anticotunnite Li2S, anion: S, start: crystal
functional: DFT-r2SCAN
remark: the crystal is unstable
hydrolysis energy (forming H2S): -0.14 eV per H₂O